Simulation summary

We ran r2SCAN+U on Li2VIO7 (space group P1, no. 1) and found that its cell volume per atom is 11 A^3/atom.